compound & space group & case & method & remark & result & observed \\
\hline
SrAuBi & P63mc & (11-20) surface, 4.8 Å film & PBEsol & - & mean distance to the nearest neighbour 2.869 Å; distance between the film's outermost nuclei 3.068 Å; shortest distance between two atoms 2.784 Å & - \\
RuBiSb & P2$_1$/c & - & N12-SX & doubtful & calculated smallest direct gap 0.669 eV & - \\
CaCuSb & P6$_3$/mmc & (11$\bar{2}$0)-oriented surface, 6.6 Å thick film & HSE06 & doubtful: this k-mesh is coarse for a metal & ionization potential 4.53 eV & - \\
3R-WS$_2$ & - & - & HSE06+D3(BJ) & doubtful: it includes the strain energy of another functional's geometry & formation energy -0.98 eV/atom & WS2 (hexagonal, P63/mmc): formation enthalpy -259.4 kJ/mol, or -0.8962 eV/atom (298 K) \\
TaSn & P2$_1$3 & (001)-oriented surface, 8.1 Å thick film & rMS-RPBEl & doubtful: it includes the strain energy of another functional's geometry & surface energy 1.42 J/m2 & - \\
TaNb$_4$Fe & C2/m & - & r2SCAN+rVV10 & doubtful: it includes the strain energy of another functional's geometry & energy of mixing from Ta5Fe and Nb5Fe in the C2/m structure 14.76 meV/atom & - \\
Pd$_3$Te$_2$ & R32 & (0001)-oriented surface, 7.9 Å thick film & r2SCAN & - & work function 5.21 eV & - \\
In2SbBi & I-42d & (110) surface, 4.7 Å film & SCAN & - & electron affinity 3.80 eV & - \\